formula; case; functional; remark; result
bare (100) face of TiN; "surface Ti atom (bonded to 5 N, and to Si of the adsorbate; 0.1 Å below the adsorbate-free surface's top heavy atom) beside reacted SiHCl3 (split into Cl2HSi (on Ti) and Cl (on Ti)), coverage 0.86 per nm²"; RPBE ΔSCF on r2SCAN+rVV10 geometries; "its lab check passed, but had no case like this; other products may be lower"; ΔEB(Ti 2p3/2) relative to the substrate line -0.02 eV
clean C54-TiSi2(001); "surface Ti atom (bonded to 8 Si, and to Cl of the adsorbate; level with the adsorbate-free surface's top heavy atom) beside intact adsorbed HCl, coverage 0.64 per nm²"; r2SCAN ΔSCF on r2SCAN+rVV10 geometries; "its lab check passed, but had no case like this; the thin slab distorts; the surface is metastable, as it has a lower form; at best metastable, as a reacted form is lower"; "ΔEB(Ti 2p3/2) relative to the substrate line 0.53 eV; initial-state contribution to the substrate-referenced titanium 2p3/2 binding-energy shift 0.89 eV; final-state term of ΔEB(Ti 2p3/2) relative to the substrate peak -0.36 eV"